Simulation summary

Within rev-vdW-DF2, a bilayer of GaSe-type GaInSe2 (Se-In-Ga-Se from the bottom) on SnSe2 in AbC CbbC stacking (sites lettered from the bottom, anions in capitals, strained to a common lattice) (remark: not checked against measurements) is found to have an electrostatic potential offset between vacuum plateaus (top minus bottom) of 250.7 mV.
Diffusion of the Co_Ni-V_Ni complex in cubic nickel (Fm3̄m) (path: the lowest for long-range travel) was studied in DFT (PBEsol), where its migration energy equals 1.23 eV.
Within DFT (PBEsol), a sodium substitutional on gallium (NaGa) in zinc-blende gallium antimonide (F4̄3m) (charge -2, Na relaxed off the site, like an interstitial beside a vacancy) (remark: from a small supercell, whose images affect the defect strongly; the host's gap nearly or wholly closes in this functional) is found to have a longitudinal force constant between Na and each of the 3 nearest Ga atoms neighboring it or its starting site of 1.5 eV/Å², a longitudinal force constant between Na and each of the 3 nearest Sb atoms neighboring it or its starting site of 2.4 eV/Å², a k_stretch(Na–Sb) for the 4th–6th closest Sb to Na among those adjacent to it or to its initial site of 0.9 eV/Å² and a stretching constant k(Na–Sb) for the 7th nearest Sb among atoms neighboring Na or its starting site of 0.1 eV/Å².
Within hybrid DFT (HSE06), a tantalum interstitial (Taᵢ) in zinc-blende gallium arsenide (net spin 2 μB at charge +1 and 1 μB at charge 0) (remark: such energies were too low in their lab check) is found to have a vertical optical ionization energy, electron to the conduction band, initial charge state 0 of 0.26 eV and a vertical emission energy for radiative hole capture at charge state 0 of 1.09 eV.